* dissociation of GeCl3(NSi2H6) into GeCl2(NSi2H6) and Cl in the gas phase: r²SCAN-D4//ωB97X-D3(BJ) (remark: not checked against measurements) 0 K bond dissociation energy 3.79 eV